With r2SCAN + spin-orbit coupling, we obtain for Y3CBr5 [P-1] a spin splitting of the valence band of 0.00 meV, a spin-splitting coefficient α_VB of 0.00 eV Å, a spin-orbit-induced spin splitting in the conduction band of 0.00 meV and a k-linear conduction-band spin-splitting coefficient of 0.00 eV Å.